Computed values

vacancy on the C site near the interface of SiO₂ on the polar faces of 4H-polytype SiC, model 3, in 4H-SiC, 1.2 Å from Si-face SiO₂/4H-SiC(0001) interface 1, site coordinated by 4 Si by HSE06 hybrid DFT (remark: one site in one model; not converged with the cell's size; this method missed its lab check; includes rebonding) → E_opt(-1 → -2) above EV of 4H-SiC 3.61 eV, E_rel (q: -1 → -2, after the vertical transition) 0.74 eV, E_opt(-2 → -1) above EV of 4H-SiC 2.04 eV, E_rel (q: -2 → -1, after the vertical transition) 0.84 eV, ΔQ = (Σ mi ΔR_i²)^½ between charge states -1 and -2 3.4 amu^½ Å